Calculated properties

[r2SCAN+rVV10] PrH2 (111) (Fm-3m) on AlN (10-10) (P63mc): shortest nearest-neighbour distance across the interface = 1.67 angstrom, interface dipole Δ = -0.708 eV
[r2SCAN+rVV10] K (100) (Im-3m) on NaF (100) (Fm-3m): shortest nearest-neighbour distance across the interface = 3.27 angstrom, interface dipole Δ = 1.00 eV
[r2SCAN+rVV10] Fm-3m LaS(100) on F-43m ZnSe(110): shortest nearest-neighbour distance across the interface = 2.96 angstrom, interface dipole Δ = -2.51 eV
[r2SCAN+rVV10] Al (111) (Fm-3m) on MgTiO3 (0001) (R-3): shortest nearest-neighbour distance across the interface = 1.85 angstrom, interface dipole Δ = 1.63 eV
[r2SCAN+rVV10] ThNi2 (0001) (P6/mmm) on SrO (100) (Fm-3m), fit 2: shortest nearest-neighbour distance across the interface = 1.93 angstrom, interface dipole Δ = 3.09 eV
[r2SCAN+rVV10] P-62m Pt2Ge(10-10) on P63/mmc BaAgP(10-10): shortest nearest-neighbour distance across the interface = 2.29 angstrom, interface dipole Δ = 1.39 eV
[r2SCAN+rVV10] Pm-3m ScAl3(100) on Fm-3m NaCl(100): shortest nearest-neighbour distance across the interface = 2.74 angstrom, interface dipole Δ = 1.75 eV
[r2SCAN+rVV10] Co (10-11) (P63/mmc) on Th3P4 (110) (I-43d): shortest nearest-neighbour distance across the interface = 2.20 angstrom, interface dipole Δ = 0.769 eV
[r2SCAN+rVV10] AuZn (100) (Pm-3m) on MgO (100) (Fm-3m): shortest nearest-neighbour distance across the interface = 2.13 angstrom, interface dipole Δ = 1.73 eV
[r2SCAN+rVV10] Ag (100) (Fm-3m) on Li3Sb (100) (Fm-3m), fit 3: shortest nearest-neighbour distance across the interface = 2.44 angstrom, interface dipole Δ = 1.67 eV
[r2SCAN+rVV10] Hf3AlN (001) (Cmcm) on GaN (0001)B (P63mc), fit 4: shortest nearest-neighbour distance across the interface = 2.09 angstrom, interface dipole Δ = -1.43 eV
[r2SCAN+rVV10] P-62m TaN(10-10) on Pnma CaZrO3(001), fit 2: shortest nearest-neighbour distance across the interface = 1.92 angstrom
[r2SCAN+rVV10] La2BiO2 (101) (I4/mmm) on CaAl4O7 (110) (C2/c): shortest nearest-neighbour distance across the interface = 1.72 angstrom, interface dipole Δ = -1.44 eV
[r2SCAN+rVV10] Ta2N (10-10) (P-31m) on GaN (10-10) (P63mc): shortest nearest-neighbour distance across the interface = 1.99 angstrom, interface dipole Δ = 0.636 eV
[r2SCAN+rVV10] Ir (111) (Fm-3m) on CaO (100) (Fm-3m): shortest nearest-neighbour distance across the interface = 2.32 angstrom, interface dipole Δ = 2.93 eV
[r2SCAN+rVV10] KBr (100) (Fm-3m) on Si (111) (Fd-3m): shortest nearest-neighbour distance across the interface = 2.45 angstrom
[r2SCAN+rVV10] Fd-3m LiGa(110) on Fm-3m LiI(100): shortest nearest-neighbour distance across the interface = 2.70 angstrom, interface dipole Δ = 0.809 eV
[r2SCAN+rVV10] P6/mmm AlB2(10-12) on P42/mnm SnO2(110), fit 2: shortest nearest-neighbour distance across the interface = 1.78 angstrom, interface dipole Δ = -1.86 eV
[r2SCAN+rVV10] Fm-3m Al(100) on Pnma SrHfO3(010): shortest nearest-neighbour distance across the interface = 1.87 angstrom, interface dipole Δ = 1.87 eV
[r2SCAN+rVV10] P63/mcm Ti5Si3(10-10) on Ia-3 In2O3(110): shortest nearest-neighbour distance across the interface = 1.94 angstrom, interface dipole Δ = -0.0584 eV
[r2SCAN+rVV10] Ag (100) (Fm-3m) on BaZrO3 (100) (Pm-3m): shortest nearest-neighbour distance across the interface = 2.50 angstrom, interface dipole Δ = 1.27 eV
[r2SCAN+rVV10] CoGa3 (100) (P42/mnm) on CuI (110) (F-43m): shortest nearest-neighbour distance across the interface = 2.44 angstrom, interface dipole Δ = -0.200 eV
[r2SCAN+rVV10] I4/mmm MoSi2(001) on Fm-3m CaO(100): shortest nearest-neighbour distance across the interface = 1.71 angstrom, interface dipole Δ = 2.70 eV
[r2SCAN+rVV10] ScAs (100) (Fm-3m) on SnO2 (100) (P42/mnm): shortest nearest-neighbour distance across the interface = 1.94 angstrom, interface dipole Δ = -1.63 eV
[r2SCAN+rVV10] YZn (110) (Pm-3m) on BeS (110) (F-43m): shortest nearest-neighbour distance across the interface = 2.70 angstrom, interface dipole Δ = -0.454 eV
[r2SCAN+rVV10] MoSi2 (101) (I4/mmm) on BPO4 (100) (I-4): shortest nearest-neighbour distance across the interface = 2.78 angstrom, interface dipole Δ = 0.353 eV
[r2SCAN+rVV10] LaZn5 (10-10) (P6/mmm) on InGaP2 (112) (P-4m2) [zincblende (110)]: shortest nearest-neighbour distance across the interface = 2.58 angstrom, interface dipole Δ = -1.27 eV
[r2SCAN+rVV10] Fm-3m Pb(111) on P-3m1 MgI2(0001): shortest nearest-neighbour distance across the interface = 3.89 angstrom, interface dipole Δ = 0.245 eV
[r2SCAN+rVV10] LuPd (100) (Pm-3m) on CaO (100) (Fm-3m): shortest nearest-neighbour distance across the interface = 2.35 angstrom, interface dipole Δ = 3.72 eV
[r2SCAN+rVV10] TiN (100) (Fm-3m) on Rb2Te (111) (Fm-3m): shortest nearest-neighbour distance across the interface = 3.04 angstrom, interface dipole Δ = 1.52 eV
[r2SCAN+rVV10] ErAs (100) (Fm-3m) on CaS (100) (Fm-3m), fit 2: shortest nearest-neighbour distance across the interface = 2.94 angstrom, interface dipole Δ = 0.592 eV
[r2SCAN+rVV10] PrCd (110) (Pm-3m) on LaAlO3 (10-14) (R-3c): shortest nearest-neighbour distance across the interface = 2.50 angstrom, interface dipole Δ = 0.651 eV